According to r2SCAN+U, Ca3MgFe2C6O18 (space group No. 2) has a bulk modulus of 100 GPa. At the r2SCAN+U level, Ti8K2O17 (space group No. 12) shows a bulk modulus of 106 GPa. According to r2SCAN+rVV10, CaSb2Te4 (space group No. 166) has a bulk modulus of 32 GPa. According to DFT-r2SCAN, MgBaO2 (space group No. 166) has a bulk modulus of 99 GPa.